First-principles data

We ran derived from a search for surface states (r2SCAN) on Ba4Nb2WO12 [R3m] (remark: a learned potential puts a cut that couldn't be used 0.38 J/m² lower) and found that its bulk bandgap retention at the surface with a semilocal functional is 95 %.

We ran derived from a search for surface states (r2SCAN) on hexagonal gallium phosphide (remark: may differ on a face or cut of like energy) and found that its bulk bandgap retention at the surface with a semilocal functional is 92 %.